Calculated properties

According to HISS, an O vacancy near the interface in HfO2/SiO2/Si(110) (4.8 Å into the amorphous HfO2 from interface 2, the first interface of SiO2 with HfO2, at a site bonded to 3 Hf, Fermi level at the VBM of Si, against O2 molecules) (remark: one site in one model; not checked against measurements) has a formation energy (charge +1) of 5.41 eV and a formation energy (charge 0) of 6.87 eV.